Within DFT (r2SCAN), SrCa₄Cu₂N₄ [P4/ncc] is found to have a ∂E_g/∂p of -5.2 meV/GPa, a calculated slope of E_g versus the natural logarithm of volume of 0.37 eV, a calculated direct band gap deformation potential ∂E_g,dir/∂ln V of 0.13 eV and a bulk modulus of elasticity of 71.5 GPa.
Within DFT (r2SCAN), YNiGa₃Al [Cmcm] is found to have a Ga 4p PDOS per atom integrated over occupied states of 2.2, an occupied Ga 4p band center relative to the Fermi level of -3.73 eV, an Al 3p PDOS per atom integrated over occupied states of 2.0 and an occupied Al 3p band center relative to the Fermi level of -4.09 eV.
Within DFT (r2SCAN), CuAl₃ [Pnma] is found to have an elastic stiffness constant C44 of 43.5 GPa, an elastic stiffness constant C55 of 60.3 GPa and an elastic stiffness constant C66 of 50.6 GPa.
Within r2SCAN+U, Ni₃TiSb₂(PO₄)₆ [R3] is found to have a K/G of 2.16, a longitudinal sound velocity of 6.52 km/s, a transverse elastic wave velocity v_t of 3.49 km/s, an average acoustic velocity of 3.90 km/s, a Debye temperature θ_D of 500 K and a minimum lattice thermal conductivity κ_min of 1.4 W/(m K).
Within r2SCAN+rVV10, Rb₂PdBi₂ [Cmcm] is found to have an E above hull of 0.0 meV atom⁻¹, a cohesive energy E_c of 2.70 eV per atom, a calculated density of 6.37 g/cm^3 and a formation enthalpy with spin-orbit coupling of -0.453 eV per atom.
Within r2SCAN+rVV10, K₃AlP₂ [P-1] is found to have an elastic stiffness constant C24 of 2.9 GPa, an elastic stiffness constant C25 of 1.1 GPa, an elastic stiffness constant C26 of -2.7 GPa, an elastic stiffness constant C34 of -2.5 GPa, an elastic stiffness constant C35 of 1.3 GPa and an elastic stiffness constant C36 of -0.5 GPa.
Sr₂ScNi₃As₄ [P-4m2] was studied in DFT (r2SCAN), where its volume-specific absorption cross-section σ_abs/V of a small sphere in H₂O (400–700 nm) equals 15 μm²/μm³ and its volume-specific absorption cross-section σ_abs/V of a small sphere in H₂O (700–1350 nm) equals 9.7 μm²/μm³.
Within DFT (r2SCAN), Sc₂Pd₂Al [C2/c] is found to have an optical dielectric constant (real part, 633 nm) of -6.1 and an imaginary permittivity ε″ at 633 nm of 13.
Within DFT (r2SCAN), palladium diantimonide [Pnnm] is found to have a ρλ figure of merit along the worst transport axis of 20.4 ×10⁻¹⁶ Ω m².
Ti₈Sn₂Te [C2/m] was studied in DFT (r2SCAN), where its mean Bader charge on titanium atoms equals 0.54 e, its mean Bader charge on tin atoms equals -1.48 e and its mean Bader charge on tellurium atoms equals -1.39 e.
Pd₂InBi [P4/mmm] was studied in DFT (r2SCAN), where its volume-specific absorption cross-section σ_abs/V of a small sphere in H₂O (400–700 nm) equals 16 μm²/μm³ and its volume-specific absorption cross-section σ_abs/V of a small sphere in H₂O (700–1350 nm) equals 5.6 μm²/μm³.
Within DFT (r2SCAN), Bi₃O₅ [C2/m] is found to have an average QTAIM atomic volume of Bi of 19.0 Å³ and an average QTAIM atomic volume of O of 14.6 Å³.